- Ti3V, (110)-oriented film, thickness ~11 Å, Zr replacing the outermost Ti atoms: r2SCAN work function 2.98 eV